Computed values

Calculations on BaSrAu2In2 (P-3m1, no. 164) with r2SCAN meta-GGA yield an In quadrupolar coupling constant CQ (absolute value) of 425 MHz and a highest-frequency In NQR line of 70.9 MHz. With r2SCAN+rVV10, we obtain for InGeTe3 (P21/m, no. 11) a Ge quadrupolar coupling constant CQ (absolute value) of 4.05 MHz and a highest-frequency Ge NQR line of 0.673 MHz. Calculations on Ti2MnAl (P4/mmm, no. 123) with r2SCAN meta-GGA yield a Mn quadrupolar coupling constant CQ (absolute value) of 15.5 MHz, a highest-frequency Mn NQR line of 4.65 MHz, a Vzz at the Al nucleus of -0.39 ×10²¹ V/m², a ηQ(Al) of 0.00, an Al quadrupolar coupling constant CQ (absolute value) of 1.39 MHz and a highest-frequency Al NQR line of 0.418 MHz. With r2SCAN meta-GGA, we obtain for VCrGaN (P-3m1, no. 164) a Cr quadrupolar coupling constant CQ (absolute value) of 1.19 MHz, a highest-frequency Cr NQR line of 0.638 MHz, a Vzz at the Ga nucleus of -13.1 ×10²¹ V/m², a ηQ(Ga) of 0.12, a Ga quadrupolar coupling constant CQ (absolute value) of 54.3 MHz and a highest-frequency Ga NQR line of 27.2 MHz. Calculations on CoPt(NH3)4(C2O4)2·4H2O (I222, no. 23) with r2SCAN+U+rVV10 yield a Co quadrupolar coupling constant CQ (absolute value) of 108 MHz, a highest-frequency Co NQR line of 23.1 MHz, a Vzz at the C nucleus of 3.71 ×10²¹ V/m² and a ηQ(C) of 0.31. With r2SCAN meta-GGA, we obtain for NiMn2N2 (I4/mmm, no. 139) a Mn quadrupolar coupling constant CQ (absolute value) of 14.6 MHz, a highest-frequency Mn NQR line of 4.35 MHz, a Vzz at the N nucleus of 0.25 ×10²¹ V/m², a ηQ(N) of 0.00, a N quadrupolar coupling constant CQ (absolute value) of 0.122 MHz and a highest-frequency N NQR line of 0.091 MHz. Calculations on Ta3AsS3 (P63/m) with r2SCAN meta-GGA yield an As quadrupolar coupling constant CQ (absolute value) of 0.879 MHz, a highest-frequency As NQR line of 0.440 MHz, a Vzz at the S nucleus of -2.02 ×10²¹ V/m², a ηQ(S) of 0.78, a S quadrupolar coupling constant CQ (absolute value) of 3.39 MHz and a highest-frequency S NQR line of 1.86 MHz. Calculations on Ba4GeP4 (P42/nmc, no. 137) with r2SCAN+rVV10 yield a Ge quadrupolar coupling constant CQ (absolute value) of 1.47 MHz, a highest-frequency Ge NQR line of 0.245 MHz, a Vzz at the P nucleus of 9.52 ×10²¹ V/m² and a ηQ(P) of 0.27. Calculations on TiZn (P4/mmm, no. 123) with r2SCAN meta-GGA yield a Zn quadrupolar coupling constant CQ (absolute value) of 12.4 MHz and a highest-frequency Zn NQR line of 3.72 MHz. Calculations on Ba2NiIrSi2 (P-4m2, no. 115) with r2SCAN+rVV10 yield a Ni quadrupolar coupling constant CQ (absolute value) of 6.91 MHz, a highest-frequency Ni NQR line of 3.46 MHz, a Vzz at the Si nucleus of 1.56 ×10²¹ V/m² and a ηQ(Si) of 0.47. Calculations on LaNiAl11 (C2/m, no. 12) with r2SCAN meta-GGA yield a Ni quadrupolar coupling constant CQ (absolute value) of 4.15 MHz and a highest-frequency Ni NQR line of 2.09 MHz. Calculations on CaAuZnGa2 (Imm2, no. 44) with r2SCAN meta-GGA yield a Zn quadrupolar coupling constant CQ (absolute value) of 4.45 MHz and a highest-frequency Zn NQR line of 1.26 MHz.